Simulation summary

[r2SCAN+rVV10] bare (010) surface of NiSi (space group Pnma, b < a and b < c), O atom (bonded to Ru, and to Ni of the surface) of intact adsorbed RuO4, θ = 0.89 nm⁻² (remark: the thin slab distorts; the surface is metastable, as it has a lower form; partly dissociated, with a bond stretched by over 18%; at best metastable, as a reacted form is lower): bonded O–Ru distance = 1.79 Å, r(O_ads–Ni_surf) = 1.84 Å, Δz above the uppermost heavy atom of the adsorbate-free surface = 1.8 Å